Simulation summary

With RPBE, we obtain for the (10-10) surface plane of AgAl in R-3m (6.7 Å film) (remark: doubtful: it includes the strain energy of another functional's geometry) a specific surface energy of 0.59 J/m².
As measured, MgO (Fm-3m) has an electron affinity of 1 eV. With r2SCAN, we obtain for the (001) surface plane of MgO (8.3 Å film) an electron affinity of 1.20 eV.